First-principles data

When the (100) facet of SrLaPt2 (Amm2, No. 38) (outermost layer a half layer of SrPt, subsurface LaPt) is calculated with r2SCAN, the electron work function is 2.5 eV. When a neutral vacancy on the oxygen sublattice in yttrium oxyorthogermanate (C2/c, No. 15) (8f (0.08, 0.5, 0.13), under oxygen-rich growth conditions) is calculated with r2SCAN, the formation enthalpy is 4.1 eV. We ran r2SCAN on a dilute Ti solute on Ru's site in RuB2 (Pmmn) (remark: with a chemical potential of -0.94 eV for the replaced atom) and found that its dissolution energy from the elemental solute is -1.93 eV. When the (210) surface of Mg2(BO3)F (Pnma) (ending in O2F over O) is calculated with r2SCAN, the energy of filled surface states above the top of the valence band is 0.26 eV, the E_CBM − E_SS (lowest unoccupied surface state) is 0.45 eV and the direction-averaged surface stress (tensile positive) is 1.3 N/m. We ran r2SCAN on the (10-10) surface of Sc3Ni2RhSn3 (P-62m) (ending in Sn over Ni) and found that its electron work function is 4.5 eV. When substitutional carbon on the oxygen site next to substitutional silicon on the hafnium site in monoclinic hafnium dioxide (P21/c, No. 14) is calculated with PBE0 (remark: C_O–Si_Hf(+6) has rearranged away from the named sites; C_O–Si_Hf(+6) may not be converged), the (6+/4+) level relative to the valence band maximum is 2.26 eV. We ran r2SCAN on the (100) facet of trimanganese silicide (Pmmn, No. 59) (outermost layer Mn3Si, subsurface Mn3Si) and found that its surface formation energy is 1.6 J/m2. When fluorine interstitial migration in zinc(II) selenide (zinc-blende, -1 charge state) is calculated with HSE06 (remark: this method missed its lab check), the migration energy for three-dimensional diffusion is 1.23 eV.